According to r2SCAN+rVV10, bismoclite (bismuth oxychloride) has a pressure coefficient of the mean refractive index of 19.40 10⁻³ per GPa, a maximum stress-optic coefficient of 32.18 per TPa and a largest longitudinal-mode acousto-optic figure of merit of 139 10⁻¹⁵ s³/kg. At the r2SCAN level, YNbC<sub>2</sub> (P-6m2) shows a total magnetic moment per atom of 0.0 μB per atom. At the r2SCAN level, NaCuZnTe<sub>2</sub> (I-4m2) shows a high-frequency dielectric constant ε<sub>∞</sub> of 7.50. According to r2SCAN+rVV10, K<sub>2</sub>(OH)Br (P2<sub>1</sub>/m) has a mean atomic volume of 22 Å^3/atom.